Cl/SiO2(101) (α-cristobalite, Cl coverage 4.9 nm⁻²), one impact of a neutral 25 eV Ar atom, normal incidence, aimed 0.1 Å from the highest Si atom, on a line passing 0.79 Å from an Cl 1.9 Å above the top and 0.10 Å from an Si at the top, slab at 0 K / PBEsol on r²SCAN geometries (remark: not checked against measurements; one trajectory, not a mean) / residual energy change ΔE (relaxed slab and departed species at rest minus unperturbed slab and free projectile) 4.28 eV
fluorinated (-111) surface of monoclinic HfO2 with 18.3 fluorine atoms per square nanometer, one impact of a neutral 25 eV Kr atom, normal-incidence trajectory, lateral offset 1.14 Å from F (1.0 Å above top) and 1.30 Å from Hf (0.5 Å below top), T = 0 K / RPBE on r²SCAN geometries (remark: not checked against measurements; one trajectory, not a mean; too near zero to tell its sign) / residual energy change ΔE (relaxed slab and departed species at rest minus unperturbed slab and free projectile) -0.21 eV
Si(100)-(2×1) surface with all dimers doubly occupied by Br (one per dimer atom), one impact of a neutral 50 eV Ar atom, normal incidence, aimed 0.1 Å from the highest Si atom, on a line passing 0.77 Å from an Br 2.1 Å above the top and 0.10 Å from an Si at the top, slab at 0 K / r²SCAN+rVV10 on r²SCAN geometries (remark: not checked against measurements; not converged with the k-mesh; one trajectory, not a mean) / residual energy change ΔE (relaxed slab and departed species at rest minus unperturbed slab and free projectile) 13.68 eV
reconstructed β-Si3N4(0001) surface, free of adsorbates, one impact of a neutral 25 eV Cl atom, 0 K slab, normal-incidence trajectory whose line lies 1.78 Å from N 0.8 Å under the top and 0.46 Å from Si 1.9 Å under the top / RPBE on r²SCAN geometries (remark: not checked against measurements; one trajectory, not a mean) / ΔE_lasting = E(relaxed slab with Cl) + E(whatever left it, at rest) − E(untouched slab) − E(free Cl) -1.45 eV